Calculated properties

Within vdW-DF3-opt1, Nb8Zn2C4AsP (space group Imm2) is found to have a near-Fermi-level density of states (DOS, window half-width ≈ 0.4 eV) of 0.350 states/eV per atom.

The (100) surface of BaNiSi (space group P4/nmm) (10.0 Å film) was studied in MACE-MPA-0 (machine-learned potential), where its γ$_{surf}$ equals 0.64 J/m2.

Within r²SCAN, Pb$_{Tl}$ (site 1 of 2) in ordered Cs$_{0.5}$Rb$_{0.5}$TlI$_{2}$ (space group P2/m, #10) (1 in 8) is found to have a net spin magnetic moment per cell of 1 Bohr magnetons and a highest spin magnetic moment among all atomic sites of 0.498 Bohr magnetons.

Within r²SCAN, ordered Cs$_{0.5}$K$_{0.5}$NaTe$_{0.25}$Se$_{0.75}$ (space group Pm, #6) is found to have a calculated bandgap of 2.39 eV.

CaIrPtSi$_{2}$ (space group P4/nmm, #129) was studied in GGA-PBEsol, where its B$_{0}$ equals 154 GPa.

Within r²SCAN, In substituting for Au (8-fold site) in MgAu6 (space group P4/mmm) (1 in 24) is found to have a lattice parameter along the a axis of 4.005 Å, a c of 8.236 Å, an average of the 8 shortest interatomic distances from the doping site of 2.845 Å and a lattice volume change on a per-atom basis of 0.559 %.

Within rev-vdW-DF2, MnNiSe2S2 (space group Cm) is found to have a near-Fermi-level density of states (DOS, window half-width ≈ 0.4 eV) of 0.514 states/eV per atom, a spin polarization near the Fermi level of -17.71 %, a highest spin magnetic moment among all atomic sites of 2.551 Bohr magnetons and a MnNiS$_{4}$–MnNiSe$_{4}$ mixing energy (C2/m endmembers as reference) of 0.932 meV per atom.

Within SevenNet-l3i5+D3(BJ) (machine-learned potential), neutral V$_{Cd}$ (site 1 of 3) in ordered Cd$_{0.375}$Hg$_{0.125}$Zn$_{0.5}$S (space group Pm, #6) (32-atom cell, from the pure elements) is found to have a formation energy of 3.15 eV.

KGeNO (space group Pca2$_{1}$, #29) was studied in r²SCAN, where its volume per atom equals 15.2 Å^3/atom.

A neutral H interstitial in ScCoP (space group Pnma) (24-atom cell) was studied in optB88-vdW, where its near-Fermi-level density of states (DOS, window half-width ≈ 0.4 eV) equals 0.660 states/eV per atom.

MnCo$_{3}$Ga$_{2}$ (space group P$\bar{3}$m1, #164) was studied in r²SCAN, where its near-Fermi-level density of states (DOS, window half-width ≈ 0.4 eV) equals 0.644 states/eV per atom, its spin polarization near the Fermi level equals 13.85 % and its highest spin magnetic moment among all atomic sites equals 3.235 Bohr magnetons.

Within HSE, ordered Cd$_{0.8}$Hg$_{0.2}$Se$_{0.2}$Te$_{0.8}$ (space group Imm2, #44) is found to have a lattice parameter along the a axis of 4.593 Å, a b lattice parameter of 22.95 Å, a c of 6.461 Å, a density ρ of 6.044 g/cm³, an average nearest-neighbor distance of 2.770 Å and a minimum distance between any two atoms of 2.665 Å.